Simulation summary

[r2SCAN] Hf₃S₄Se₂, two-dimensional crystal, -0.75% equibiaxial in-plane strain: electron affinity = 5.0 eV
[HSEsol] IrBr₃, two-dimensional crystal: electron affinity = 3.5 eV
[r2SCAN] ordered W₀.₅Mo₀.₅Se₀.₅Te₁.₅, two-dimensional crystal (remark: doubtful): electron affinity = 3.7 eV
[PW91] CdPb5O6, sheet, -0.5% uniaxial strain in its plane, at right angles to a shortest lattice vector (remark: doubtful): electron affinity = 2.3 eV
[PW91] HfSSe, two-dimensional crystal, +1.6% equibiaxial in-plane strain (remark: doubtful): electron affinity = 5.0 eV
[PBE] SnSSe, two-dimensional crystal (remark: doubtful): electron affinity = 5.2 eV
[HSE03] SnAsSe₃, two-dimensional crystal (remark: doubtful: the k-points may have missed a band edge, or a crossing of bands): electron affinity = 4.4 eV
[LAK] BiSbI₆, two-dimensional crystal: electron affinity = 3.6 eV
[PW91] ordered MoSe₁.₇₅S₀.₂₅, two-dimensional crystal, +2% equibiaxial in-plane strain (remark: doubtful): electron affinity = 4.1 eV
[HSE06@PBE] WMoTe4, sheet: electron affinity = 3.2 eV
[PBEsol] GaSe, two-dimensional crystal, lattice fixed to that of GaTe: electron affinity = 4.5 eV
[PBE] MoSSe, two-dimensional crystal (remark: doubtful): electron affinity = 4.5 eV
[revPBE] HfS₂, two-dimensional crystal: electron affinity = 5.1 eV
[PBE] As₂Se₃, two-dimensional crystal: electron affinity = 4.5 eV
[rSCAN] WTe₂, two-dimensional crystal: electron affinity = 3.8 eV
[PBEsol] PdPtSe₂S₂, two-dimensional crystal, uniaxial Δa/a0 = +0.75%, with a the shortest lattice vector: electron affinity = 4.1 eV
[PBE0@PBE] ordered In₀.₅Ga₀.₅S, two-dimensional crystal, ΔL/L0 = +3% along the in-plane direction orthogonal to a shortest lattice vector, other dimensions clamped (remark: doubtful): electron affinity = 3.8 eV
[r2SCAN] SnS₂, two-dimensional crystal, +3% equibiaxial in-plane strain: electron affinity = 5.3 eV
[TPSS] Bi₃Sb₃Se₂STe₆, two-dimensional crystal, uniaxial ΔL/L0 = +4.5% along the in-plane direction orthogonal to a shortest lattice vector (remark: doubtful): electron affinity = 5.1 eV
[MS2] ordered Zr₀.₅Ti₀.₅Se₂, two-dimensional crystal, +1% equibiaxial in-plane strain: electron affinity = 5.4 eV
[LDA] ScSbSe2Te, sheet (remark: doubtful): electron affinity = 4.0 eV
[PBE] GeSe, sheet: electron affinity = 3.4 eV
[r2SCAN] PbI₂, two-dimensional crystal: electron affinity = 3.8 eV
[r2SCAN] MoS₂, two-dimensional crystal: electron affinity = 4.4 eV